Computed values

crystal  case  theory  remark  result
amorphous InGaZnO4 with surface OH, after rearrangement  recoil ejection of Zn from the surface, zinc at a depth of 1.66 Å from the slab's highest atom, attached through 4 Zn–O bonds, recoiling perpendicularly outward, 0 K, 1.16 nm² cell  PBEsol on r²SCAN geometries  not checked against measurements; a learned potential made the glass  energy cost of removing a neutral zinc atom with all atomic positions fixed 8.04 eV
AlN(10-10), with one OH on each top Al and one H on each top N  recoil ejection of Al(OH) from the surface, kick along the outward normal to the group Al(OH) as a whole, which has 3 Al-N bonds to the surface and whose Al lies 2.16 Å below the highest atom, 0.93 nm² cell at 0 K  HSE06 on r²SCAN geometries  not checked against measurements  energy cost of removing a neutral Al(OH) group with both fragment and surface held rigid 9.72 eV
amorphous SiO2 bearing free OH, reconstructed and then loaded with 5.5 HF per square nanometre  recoil ejection of H from the surface, kick along the outward normal to the H atom and not to its ligands, which has 1 H-F bond to the surface or its ligands and lies 2.42 Å below the highest atom, 1.45 nm² cell at 0 K  r²SCAN+rVV10 on r²SCAN geometries  not checked against measurements; a learned potential made the glass  energy cost of removing a neutral hydrogen atom with all atomic positions fixed 6.06 eV
HCl-modified H:Si(100)-(2×1) (5.1 added HCl/nm², originally one H per dimer atom)  recoil ejection of H from the surface, H atom 1.55 Å below the topmost atom, with 1 H-Si bond to the surface, recoil along the outward surface normal, 1.18 nm² cell, 0 K  HSE06 on r²SCAN geometries  the same calculation in r2SCAN missed its lab check on differences between elements' cohesive energies  energy cost of removing a neutral hydrogen atom with all atomic positions fixed 3.78 eV
bare β-Si3N4(10-10)  recoil ejection of Si from the surface, kick along the outward normal to the Si atom, which has 4 Si-N bonds to the surface and lies 0.55 Å below the highest atom, 1.32 nm² cell at 0 K  PBEsol on r²SCAN geometries  not checked against measurements  energy cost of removing a neutral silicon atom with all atomic positions fixed 13.86 eV
surface formed when 1.6 F atoms per nm² are added to clean Ge(100) with p(2×2) dimer buckling  recoil ejection of GeF from the surface, 1.28 nm² cell, 0 K, initial velocity along the outward normal given to the whole GeF unit, which is anchored by 3 Ge-Ge bonds and whose Ge sits 1.68 Å below the top atom  RPBE on r²SCAN geometries  the same calculation in r2SCAN missed its lab check on differences between elements' cohesive energies  energy cost of removing a neutral GeF group with both fragment and surface held rigid 3.52 eV
bare TiN(100) modified by 2:1 O-for-N replacement (5.6/nm²)  recoil ejection of TiO from the surface, kick along the outward surface normal applied to TiO as a unit, bridging ligands included, 3 Ti-N, 2 Ti-O and 1 O-Ti surface bonds, Ti 1.77 Å beneath the topmost atom, 0.71 nm² supercell, T = 0 K  RPBE on r²SCAN geometries  not checked against measurements  energy cost of removing a neutral TiO group with both fragment and surface held rigid 7.62 eV
bare cubic TaN(100)  recoil ejection of N from the surface, outermost N atom held by 5 N-Ta bonds to the surface, recoil direction 25° from the outward normal with random open azimuth, 0.77 nm² cell, 0 K  RPBE on r²SCAN geometries  not checked against measurements  energy cost of removing a neutral nitrogen atom with all atomic positions fixed 7.07 eV
fluorinated monoclinic HfO2(001), with 7.6 bridging F per nm², then modified (added HF: 0.9 per nm²)  recoil ejection of HfF3 from the surface, collective kick of the HfF3 unit (shared ligands in) along the surface normal, outward, 4 Hf–O and 2 F–Hf bonds to the surface, Hf at −1.74 Å relative to the highest atom, 1.06 nm² cell, 0 K  HSE06 on r²SCAN geometries  not checked against measurements  energy cost of removing a neutral HfF3 group with both fragment and surface held rigid 13.71 eV
clean Mo(110) surface after addition of 1.2 Br/nm²  recoil ejection of MoBr from the surface, kick along the outward normal to the group MoBr as a whole with ligands that it shared with its neighbours, which has 10 Mo-Mo and 2 Br-Mo bonds to the surface and whose Mo lies 2.09 Å below the highest atom, 0.84 nm² cell at 0 K  r2SCAN  this method missed its lab check on differences between elements' cohesive energies  energy cost of removing a neutral MoBr group with both fragment and surface held rigid 8.30 eV
β-Ga2O3(010), bare and reconstructed  recoil ejection of Ga from the surface, gallium at a depth of 0.29 Å from the slab's highest atom, attached through 4 Ga–O bonds, recoiling perpendicularly outward, 0 K, 1.37 nm² cell  RPBE on r²SCAN geometries  not checked against measurements  energy cost of removing a neutral gallium atom with all atomic positions fixed 9.94 eV
bare wurtzite ZnO(10-10) after O → 2 Cl substitution at 0.7 nm⁻²  recoil ejection of ZnCl from the surface, kick along the outward surface normal applied to ZnCl as a unit, bridging ligands included, 2 Zn-O, 1 Zn-Cl and 1 Cl-Zn surface bonds, Zn 1.71 Å beneath the topmost atom, 1.34 nm² supercell, T = 0 K  r²SCAN+rVV10 on r²SCAN geometries  not checked against measurements  energy cost of removing a neutral ZnCl group with both fragment and surface held rigid 6.26 eV
amorphous Si2N2O with NH2, OH and NH at 1.7, 3.4 and 3.4 per nm² respectively  recoil ejection of Si(NH2) from the surface, Si(NH2) pushed outward along the surface normal as a whole, 2 Si-O and 1 Si-N bonds to the substrate, Si 2.33 Å under the highest atom, 1.18 nm² surface cell, 0 K  PBEsol on r²SCAN geometries  not checked against measurements; a learned potential made the glass  energy cost of removing a neutral Si(NH2) group with both fragment and surface held rigid 14.28 eV
clean Cu(110) surface after addition of 5.6 N/nm²  recoil ejection of N from the surface, N recoil perpendicular to and away from the surface, outermost site, 4 N–Cu surface bonds, cell area 0.72 nm², 0 K  r2SCAN  this method missed its lab check on differences between elements' cohesive energies  energy cost of removing a neutral nitrogen atom with all atomic positions fixed 5.21 eV
bare Si0.5Ge0.5(100)-p(2×2) with asymmetric dimers  recoil ejection of Si from the surface, kick along the outward normal to the Si atom, which has 3 Si-Ge and 1 Si-Si bonds to the surface and lies 1.55 Å below the highest atom, 1.22 nm² cell at 0 K  r²SCAN+rVV10 on r²SCAN geometries  not checked against measurements  energy cost of removing a neutral silicon atom with all atomic positions fixed 7.58 eV
HCl-modified (0.9 nm⁻²) reconstructed a-Al2O3 surface with OH  recoil ejection of AlCl from the surface, kick along the outward normal to the group fragment of 1 Al and 1 Cl as a whole, which has 4 Al-O bonds to the surface and whose Al lies 2.50 Å below the highest atom, 1.11 nm² cell at 0 K  HSE06 on r²SCAN geometries  not checked against measurements; a learned potential made the glass  frozen-atom removal energy (to take neutral fragment of 1 Al and 1 Cl far away with every atom frozen) 12.53 eV
clean Al(111) surface after addition of 3.6 H/nm²  recoil ejection of AlH from the surface, 0.83 nm² cell, 0 K, initial velocity along the outward normal given to the whole AlH unit, which is anchored by 6 Al-Al bonds and whose Al sits 1.61 Å below the top atom  r2SCAN  this method missed its lab check on differences between elements' cohesive energies  energy cost of removing a neutral AlH group with both fragment and surface held rigid 3.17 eV
clean W(110) surface after addition of 4.7 F/nm²  recoil ejection of WF from the surface, WF kicked as a unit along the outward surface normal, shared ligands included, bound by 10 W-W, 1 W-F and 1 F-W bonds, W 1.52 Å below the topmost atom, 0.85 nm² supercell, T = 0 K  r2SCAN  this method missed its lab check on differences between elements' cohesive energies  energy cost of removing a neutral WF group with both fragment and surface held rigid 9.85 eV
InP(110) surface without adsorbates  recoil ejection of P from the surface, 1.47 nm² cell at 0 K, P with 3 P-In bonds to the surface lying 0.01 Å below the highest atom, kick at 25° from the outward normal and a random open azimuth  RPBE on r²SCAN geometries  not checked against measurements  energy cost of removing a neutral phosphorus atom with all atomic positions fixed 4.83 eV
1L MoS2 + 5.7 O nm⁻²  recoil ejection of SO3 from the surface, kick along the outward normal to the group SO3 as a whole with ligands that it shared with its neighbours, which has 1 S-Mo, 1 S-O and 1 O-Mo bonds to the surface and whose S lies 1.18 Å below the highest atom, 1.40 nm² cell at 0 K  r2SCAN  not checked against measurements  energy cost of removing a neutral SO3 group with both fragment and surface held rigid 5.63 eV
GaN(0001) with 0.75 ML F (three per four top-layer Ga atoms)  recoil ejection of F from the surface, fluorine at a depth of 0.50 Å from the slab's highest atom, attached through 2 F–Ga bonds, recoiling perpendicularly outward, 0 K, 1.05 nm² cell  r²SCAN+rVV10 on r²SCAN geometries  not checked against measurements  energy cost of removing a neutral fluorine atom with all atomic positions fixed 5.99 eV
initially bare MgO(100), then modified (O replaced by 2 F: 11.4 per nm²)  recoil ejection of O from the surface, kick along the outward normal to the O atom, which has 4 O-Mg bonds to the surface and lies 2.09 Å below the highest atom, 1.41 nm² cell at 0 K  r²SCAN+rVV10 on r²SCAN geometries  not checked against measurements  energy cost of removing a neutral oxygen atom with all atomic positions fixed 9.84 eV
InAs(110) surface without adsorbates  recoil ejection of In from the surface, indium at a depth of 0.72 Å from the slab's highest atom, attached through 3 In–As bonds, recoiling perpendicularly outward, 0 K, 1.57 nm² cell  r²SCAN+rVV10 on r²SCAN geometries  not checked against measurements  energy cost of removing a neutral indium atom with all atomic positions fixed 5.73 eV
single layer of WS2  recoil ejection of S from the surface, outermost S atom held by 3 S-W bonds to the surface, recoil direction 50° from the outward normal with random open azimuth, 1.39 nm² cell, 0 K  PBEsol on r²SCAN geometries  not checked against measurements  energy cost of removing a neutral sulfur atom with all atomic positions fixed 6.84 eV